Simulation summary

| formula | case | method | remark | Ga 2p3/2 XPS binding energy referred to the vacuum level of the surface before adsorption and calibrated to a single measured peak [eV] |
|---|---|---|---|---|
| amorphous InGaZnO4 with a surface OH density of 6.9 nm⁻² | surface Ga atom (bonded to 3 O, and to F of the adsorbate; 1.3 Å below the adsorbate-free surface's top heavy atom) beside reacted F2 (split into F (on Ga and Zn) and F (on Ga)), surface coverage 0.86 nm⁻² | HSE06 ΔSCF on r2SCAN+rVV10 geometries | its lab check passed, but had no case like this; one small patch, and a learned potential made the glass; the surface is metastable, as it has a lower form; its calibration, in a metal, may not carry over; other products may be lower | 1122.67 |